Calculated properties

hydroxyl-terminated beta-Ga2O3 (010) surface carrying 5.8 OH/nm² at terminal sites and 5.8 OH/nm² at bridging sites, surface Ga atom (bonded to 5 O, and to O of the adsorbate; 1.8 Å below the adsorbate-free surface's top heavy atom) beside the adsorbed product of the step O-GaMe2* + H2O → O-GaMe(OH)* + CH4 (earlier: GaMe3 binds at O-H and loses Me as CH4), θ = 0.73 nm⁻² | r²SCAN on r²SCAN+rVV10 geometries (remark: the product may have lower forms) | ground-state partial charge on Ga from Bader analysis 2.00 e | q_Bader(Ga) with the core hole (hole charge included) 2.41 e